HfO2(-111) (monoclinic, hydroxylated, 2.3 terminal OH nm⁻² + 2.3 bridging OH nm⁻²), Cl atom (bonded to Si, and to Hf of the surface; Cl-Si 2.14 Å, Cl-surface Hf 2.96 Å) of intact adsorbed SiMeCl3, coverage 0.76 per nm²
functional: r2SCAN on r2SCAN+rVV10 geometries
remark: at best metastable, as a reacted form is lower
net Bader charge of the chlorine atom in the ground state: -0.74 e
net Bader charge of the core-ionized chlorine atom, core-hole charge included: -0.01 e
Bader electrons gained by the adsorbate upon core-hole creation (overestimates the charge transfer): 0.15

HBr on unpassivated, bare Cu(110), coverage 0.93 per nm², reacted: split into Br (on Cu) and H (on Cu), 1 Br-H bond opened
functional: rev-vdW-DF2
shortest Br_ads–Cu_surf bond distance: 2.39 Å